Calculated properties

HSE06+MBD-FI (on r²SCAN+U+rVV10's structures) gives Ca2VCl6 [No. 12] (scheme: MBD-FI, parts: layers) an interlayer binding energy (HSE06+MBD-FI) of 8.7 meV/Å².